Simulation summary

r²SCAN-L gives Ga₇P₂As₃Sb₂ in Cm a V/N of 23.8 A^3/atom.